Simulation summary

## ZrN [P63/mmc], (10-10) surface, 5.5 Å film
PBEsol results
vacuum work function: 3.92 eV
experimental value: ZrN (Fm-3m): work function 3.9 eV

## rhombohedral Bi [R-3m], (10-11) surface, 18.9 Å film
PBE results
vacuum work function: 4.24 eV
experimental value: Bi (rhombohedral, R-3m): work function 4.34 eV

## (001)-oriented TiN surface, d_slab = 19.1 Å
rev-vdW-DF2 results
vacuum work function: 3.25 eV
experimental value: TiN (Fm-3m): work function 3.74 eV (approximate value)

## TiTaSi2 [Immm], (100) surface, 7.1 Å film
PBE results
vacuum work function: 4.02 eV